Calculated properties

We ran MACE-MPA-0 (machine-learned potential) on a neutral Ti vacancy in Ti2SiGeO8 [Immm, orthorhombic] (relative to the pure elements, supercell of 36 atoms) and found that its ΔE_f is 13.52 eV.
We ran r²SCAN+D3(BJ) on a neutral Se vacancy (next to 3 Tl) in TlGaSSe [P3m1] (32-atom cell, from the pure elements) (remark: doubtful: it includes the strain energy of another functional's geometry) and found that its ΔE_f is 1.31 eV.
We ran DFT (PBEsol) on a neutral In-on-Pb antisite defect in PbInTa6 [Pm-3, cubic] (relative to the pure elements, supercell of 32 atoms) (remark: doubtful: it includes the strain energy of another functional's geometry) and found that its ΔE_f is -0.46 eV.
We ran RPBE on a neutral Se vacancy (site 2 of 2) in ZnCdSe2 [Pmc21, orthorhombic] (relative to the pure elements, supercell of 32 atoms) (remark: doubtful) and found that its ΔE_f is 2.63 eV.
When a neutral Ru-on-Al antisite defect in ruthenium aluminide (RuAl) [R-3m, rhombohedral] ((111) biaxial strain ε = +1%, 32-atom cell, Ru-rich limit) is calculated with DFT (PBEsol), the ΔE_f is 1.10 eV.
When neutral interstitial N in Ir7Sc4Si6 [Im-3m, cubic] (relative to the pure elements, supercell of 34 atoms) is calculated with DFT (r2SCAN), the ΔE_f is 0.83 eV.
When a neutral Sb-on-Fe antisite in NbFeSb [F-43m] (24-atom cell, from the pure elements) is calculated with PET-OMat-S (machine-learned potential), the ΔE_f is 7.13 eV.
When a neutral S vacancy (site 2 of 7) in W3TaS7Se [P3m1, trigonal] (relative to the pure elements, supercell of 36 atoms) is calculated with SevenNet-0 (machine-learned potential) (remark: doubtful: it includes the strain energy of another functional's geometry), the ΔE_f is 2.78 eV.
When a neutral Ga vacancy (site 2 of 2) in 3R-gallium selenide (28-atom supercell, Ga-rich conditions) is calculated with MACE-MPA-0+D3(BJ) (machine-learned potential), the ΔE_f is 2.31 eV.
When a neutral N vacancy (next to 2 Hf and 4 Ti) in TiHf3C2N2 [P4mm, tetragonal] (relative to the pure elements, supercell of 32 atoms) is calculated with r²SCAN+SOC (remark: doubtful: it includes the strain energy of another functional's geometry), the ΔE_f is 3.10 eV.
When a neutral Sb vacancy in zinc blende gallium antimonide [F-43m, cubic] (32-atom supercell, Ga-rich conditions) is calculated with PBE+D3 (remark: doubtful), the ΔE_f is 2.48 eV.
We ran WC on a neutral Mo-on-W antisite defect in MoWO6 [P4mm, tetragonal] (relative to the pure elements, supercell of 32 atoms) (remark: doubtful: it includes the strain energy of another functional's geometry) and found that its ΔE_f is 0.98 eV.